Calculated properties

Formula, Space group, Theory, Electronic permittivity, Lowest optical vibration at Γ [cm⁻¹], "Highest vibration at Γ, with the longitudinal shift [cm⁻¹]"
SrNb2O6 (strontium metaniobate), Pmc21, r2SCAN, 5.13, -40, 965